The recoil ejection of GeF from the surface of initially clean asymmetric-dimer Ge(100)-p(2×2) with F added to a coverage of 4.7 × 10¹⁴ atoms/cm² (kick along the outward normal to the group GeF as a whole, which has 3 Ge-Ge bonds to the surface and whose Ge lies 1.64 Å below the highest atom, 1.28 nm² cell at 0 K, one trajectory after a recoil of 6.046 eV) was studied in r2SCAN molecular dynamics, where its rise of the GeF (at 15.45 fs) equals 0.54 Å, its rise of the GeF (at 32.18 fs) equals 1.05 Å, its rise of the GeF (at 51.3 fs) equals 1.53 Å, its rise of the GeF (at 74.18 fs) equals 2.03 Å, its rise of the GeF (at 100.33 fs) equals 2.53 Å and its rise of the GeF (at 129.75 fs) equals 3.02 Å.